- Ca2AuSb (Fm-3m), Sb-site Ge, growth conditions most conducive to defect formation: r2SCAN+rVV10 with HSE06 band edges energy of formation for net charge 0 with the electron chemical potential at the VBM 0.36 eV, energy of formation for net charge -1 with the electron chemical potential at the VBM 0.36 eV